DFT results

Task: estimate the PBEsol on HSE06 geometries result for antisite boron on the nitrogen sublattice (BN) in h-boron nitride (P63/mmc) (at the measured lattice, charge -1, spin 1/2, about C3v symmetry, nucleus: N with 3 B at 1.44 to 1.45 Å, 3.27 Å from the atom with the most spin, mean of 3 alike).
Answer: isotropic ¹⁴N hyperfine coupling a 3.58 MHz, axial ¹⁴N hyperfine coupling b (A∥ = a + 2b) 0.88 MHz, quadrupole coupling eQVzz/h of ¹⁴N 0.10 MHz and net spin on the atom (in its Voronoi cell) 0.019 electrons

Task: estimate the r2SCAN on HSE06 geometries result for the hafnium–hafnium complex (HfAl–HfAl) in AlN (aluminium nitride) (charge 0, spin 1, about Cs symmetry, nucleus: N with 3 Al at 1.84 to 1.88 Å and 1 Hf at 2.05 Å, 2.05 Å from the atom with the most spin, mean of 2 alike) (remark: the ground state is unsure; in a test radical the isotropic part was over 25% off the all-electron value).
Answer: isotropic ¹⁴N hyperfine coupling a 6.02 MHz and axial ¹⁴N hyperfine coupling b (A∥ = a + 2b) 1.07 MHz